DFT results

With r²SCAN, we obtain for NbAl5 (space group R-3c) a theoretical density of 3.93 g/cc, a formation energy ΔEcp relative to the most competing phases of 57 meV/atom, a cohesive energy of 4.33 eV per atom and a density of states at the Fermi level of 0.21 per eV per atom.